[LDA (CP2K, on a learned potential's structure)] a (21-30) grain boundary in Ru with S in hole 1 and O in hole 3: specific resistance = 1.103 fΩ m²
[the mean of r2SCAN and BEEF-vdW] O on a monolayer Zr skin over a Nb interlayer on Zr(0001): oxygen adsorption energy (θ = 1/4 ML) = -6.18 eV, ΔE for exchanging the top two layers in the presence of oxygen = 0.56 eV atom⁻¹
[LDA (Quantum ESPRESSO, on a learned potential's structure)] S-doped Ru (10-15) GB (interstitial site 1): GB segregation energy E_seg per defect = -2.08 eV, grain boundary formation energy = 1.08 J/m^2
[HSE06+SOC] sample 26 of the contact of amorphous Ti0.50Si0.50 on silicon with Si replaced by C at plane 4, site 2 (4 Si neighbours): E_seg relative to the bulk = -0.07 eV, electron barrier height shift = 0.031 eV